Calculations on CuHfF2 (P2) with r²SCAN yield a heat of formation of -2.49 eV atom⁻¹.
Experiment gives Mg2TiO4 (Fd-3m) a formation enthalpy of -2164 kJ/mol (298 K). With r²SCAN, we obtain for dimagnesium titanate (Mg2TiO4) (P-3, trigonal) a heat of formation of -3.12 eV atom⁻¹.